Computed values

At the r²SCAN level, ZnRuTi2 (space group P4/mmm) (+2% uniaxial strain parallel to [001]) shows a min. optical phonon freq. at Γ (imag. as negative) of 152.8 cm-1.
According to GGA-PBEsol, ZrCuIn (space group F-43m) has a min. optical phonon freq. at Γ (imag. as negative) of 176.5 cm-1.
At the r²SCAN level, GaMoNbSc (space group P4mm) shows a min. optical phonon freq. at Γ (imag. as negative) of 119.8 cm-1.
At the rVV10 level, PbZnBr2I2 (space group C2/m) shows a min. optical phonon freq. at Γ (imag. as negative) of 35.35 cm-1.
According to PET-MAD-S 1.6 (machine-learned potential), Hf4CN2 (space group I-4m2) has a min. optical phonon freq. at Γ (imag. as negative) of 127.2 cm-1.
According to r²SCAN, K2HfCl4Br2 (space group I4/m) has a min. optical phonon freq. at Γ (imag. as negative) of 32.56 cm-1, a direction-averaged optical dielectric constant of 2.874, a n∞ (orientational average) of 1.695 and a linear birefringence (e-ray index minus o-ray index) of 0.042.
According to rVV10, ordered HfS0.5SeTe0.5 (space group P3m1) has a min. optical phonon freq. at Γ (imag. as negative) of 20.80 cm-1.
According to PET-OMAD-S (machine-learned potential), ordered CuHgInTe0.5S2.5 (space group P1) has a min. optical phonon freq. at Γ (imag. as negative) of 27.79 cm-1.
According to r²SCAN, RuLuNaH6 (space group F-43m) has a min. optical phonon freq. at Γ (imag. as negative) of 138.2 cm-1, a direction-averaged optical dielectric constant of 4.978, a n∞ (orientational average) of 2.231 and a linear birefringence (e-ray index minus o-ray index) of 0.000.
According to GGA-PBEsol, Ga3Co4Mn (space group R-3m) (-3.6% (0001) biaxial strain) has a min. optical phonon freq. at Γ (imag. as negative) of 150.9 cm-1.
According to PET-MAD-S 1.6 (machine-learned potential), Sn7S2SeTe4 (space group R3m) has a min. optical phonon freq. at Γ (imag. as negative) of 18.95 cm-1.
According to HSE06, ordered In0.25Ga0.5Al0.25As (space group Amm2) (-2% uniaxial strain parallel to [100]) has a min. optical phonon freq. at Γ (imag. as negative) of 50.35 cm-1.
According to PET-OMat-S (machine-learned potential), NiLaSc2 (space group P4mm) has a min. optical phonon freq. at Γ (imag. as negative) of 65.73 cm-1.
According to HSE06, CsAsSTe (space group R3m) has a min. optical phonon freq. at Γ (imag. as negative) of -74.55 cm-1.
According to PET-OMAD-S (machine-learned potential), SnSrSe2 (space group R-3m) has a min. optical phonon freq. at Γ (imag. as negative) of 58.86 cm-1.
According to r2SCAN+D3(BJ), LuBrI2 (space group P2_1/m) (-0.75% (010) biaxial strain) has a min. optical phonon freq. at Γ (imag. as negative) of 31.94 cm-1.
At the r²SCAN level, Ga4Mn (space group Pnnm) (remark: not the ground state; doubtful: it relaxed to a cell whose proportions differ from the given one's by over 8%) shows a min. optical phonon freq. at Γ (imag. as negative) of 38.33 cm-1.
According to GGA-PBEsol, ZnMgCdSSe2 (space group Cc) (+1.5% uniaxial strain parallel to [010]) has a min. optical phonon freq. at Γ (imag. as negative) of 45.68 cm-1, a direction-averaged optical dielectric constant of 6.074 and a n∞ (orientational average) of 2.465.
According to r²SCAN, ordered BaGa0.5Al0.5 (space group R3m) (+3% (0001) biaxial strain) has a min. optical phonon freq. at Γ (imag. as negative) of 52.35 cm-1.
At the GGA-PBEsol level, PbCsO6I (space group P312) (external pressure of 10 GPa) shows a min. optical phonon freq. at Γ (imag. as negative) of 46.04 cm-1, a direction-averaged optical dielectric constant of 3.861 and a n∞ (orientational average) of 1.965.
At the r²SCAN level, AlZnPdRh (space group P4mm) (external pressure of 12 GPa) shows a min. optical phonon freq. at Γ (imag. as negative) of 141.5 cm-1.
According to GGA-PBEsol, Sc2MgCSb (space group P4/mmm) has a min. optical phonon freq. at Γ (imag. as negative) of 132.1 cm-1, a phonon-limited basal-plane resistivity at 300 K of 34.47 μΩ-cm, a phonon-limited resistivity along the c axis at 300 K of 31.34 μΩ-cm, a total EPC strength λ of 0.319 and an electron mean free path (EMFP) at 300 K of 6.253 nm.
According to GGA-PBEsol, B3PSb2 (space group P3m1) has a min. optical phonon freq. at Γ (imag. as negative) of 86.23 cm-1.
At the r²SCAN level, HgCs2F5 (space group P4/mmm) shows a min. optical phonon freq. at Γ (imag. as negative) of 42.08 cm-1.